Calculated properties

r2SCAN+rVV10 with HSE06 band edges gives a F atom occupying an O lattice site (F_O) in trigonal HfMo₂O₈ (P-31c, trigonal) (atomic position 12i: 0.05, 0.36, 0.8) (remark: further charges may be stable) a unpaired electrons (charge +1) of 0.00 and a unpaired electrons (charge 0) of 1. r2SCAN with HSE06 band edges gives a Sr vacancy (V_Sr) in SrCuTeF (P4/nmm, tetragonal) (growth conditions most conducive to defect formation) (remark: further charges may be stable) a formation energy with Fermi level at valence band top (charge -2) of 1.87 eV. r2SCAN with HSE06 band edges gives O on F's site in ZnTiF6 (R-3) a zero phonon line (electron capture at charge 0) of 3.29 eV, a relaxation energy (electron capture at charge 0) of 2.01 eV, a mean phonon energy (electron capture at charge 0) of 57 meV, a lower bound on the Huang Rhys factor (electron capture at charge 0) of 35.2, a classical barrier to nonradiative capture (electron capture at charge 0) of 0.20 eV and an emission peak if radiative (electron capture at charge 0) of 1.28 eV. hybrid DFT (HSE06) predicts that a Mg atom occupying a Cu lattice site (Mg_Cu) in AgCuS (Pnma, orthorhombic) (remark: further charges may be stable) has a transition level above valence band (+1/-1) of 1.05 eV and a transition level below conduction band (+1/-1) of 0.17 eV.